r²SCAN on HSE06 geometries run on diamond cubic silicon, defect pair of a substitutional Al impurity and a substitutional Au impurity, charge 0, spin 1, about C3v symmetry, nucleus: Au with 3 Si at 2.42 Å and 1 Al at 2.56 Å, part of the defect and with the most spin (remark: transition-metal guests' couplings missed their lab check; the ground state is unsure; the orbital term is left out, and may be large) finished: isotropic part of the ¹⁹⁷Au hyperfine tensor = -44.5 MHz, gold-197 anisotropic hf parameter b (A∥ = a + 2b) = -9.38 MHz